[r²SCAN] Hf2UO6 (space group #12): cell volume per atom = 14.0 Å3/atom
[r2SCAN+D3(BJ)] BeCaP2Te3Se3 (space group #1): cell volume per atom = 28.5 Å3/atom
[PBEsol] NiCo3Fe (space group #11): cell volume per atom = 10.6 Å3/atom
[HSE06+D3] Sn2CdMgO4 (space group #25): cell volume per atom = 16.9 Å3/atom
[PBEsol] Si5Ge4Sn (space group Imm2): cell volume per atom = 22.3 Å3/atom
[SG4] Zr4C2AsO (space group #166): cell volume per atom = 14.1 Å3/atom
[r2SCAN+rVV10] NiIrMo (space group #11): cell volume per atom = 13.3 Å3/atom
[SevenNet-0 (machine-learned potential)] Zn5MgTe6 (space group #156): cell volume per atom = 30.4 Å3/atom